Simulation summary

B1-phase Al0.83Sc0.17N with Lu occupying 8.33% of cation sites, stress-free, one quasi-random Al36Sc8Lu4N48 cell by HSE06 on r²SCAN+rVV10 geometries (remark: the same calculation in r2SCAN+rVV10 missed its lab check) -> relative energy with respect to the wurtzite phase 211.7 meV per formula unit
layered hexagonal (held flat) Al0.67Sc0.33N with compensating vacancies on 2.08% of the cation sites and compensating vacancies on 2.08% of the N sites, stress-free, one quasi-random Al31Sc16N47 cell by DFT-r2SCAN (remark: not checked against measurements) -> relative energy with respect to the wurtzite phase 62.0 meV per formula unit